First-principles data

| Compound | System | Functional | Remark | Activation barrier relative to the adsorbed reactant [eV] |
|---|---|---|---|---|
| CpRu(CO)2(C2H5)(ads) → CpRu(CO)2(CHCH3)(ads) + H(ads) on Ru(101̄5) at a C₂H₅ precoverage of 4.1 nm⁻² | lateral cell area: 1.69 nm² | optB88-vdW//rev-vdW-DF2 | the same calculation in rev-vdW-DF2 missed its lab check on clean surfaces' barriers | 0.09 |